First-principles data

Within r²SCAN+rVV10, PrAuSb2 (001) (P4/nmm, no. 129) (terminated by 2 Sb, with Pr beneath) is found to have a work function of 5.30 eV.

Ca5Au3 (110) (I4/mcm, no. 140) (Au-terminated, with 2 Ca beneath) was studied in r²SCAN, where its work function equals 3.06 eV.

Within r²SCAN, the (10-10) surface of YFeCo3B (P6/mmm) (ending in FeB over 4 Co) is found to have a work function of 4.75 eV.

Within r²SCAN, LaPdIn5 (100) (P4/mmm, no. 123) (LaPdIn2-terminated, with 3 In beneath) is found to have a work function of 3.60 eV.

Within r²SCAN, ErZnAl (0001) (P63/mmc, no. 194) (Er-terminated, with ZnAl beneath) is found to have a work function of 2.74 eV.

Within r²SCAN, La2Ni5B4 (001) (C2/m, no. 12) (Ni-terminated, with La beneath) is found to have a work function of 3.04 eV.

LaV2Al20 (110) (Fd-3m, no. 227) (terminated by 5 Al, with 2 Al beneath) was studied in r²SCAN, where its work function equals 4.12 eV.

TaW8Mo3 (100) (C2/m, no. 12) (TaMo-terminated, with WMo beneath) was studied in r²SCAN, where its work function equals 3.60 eV.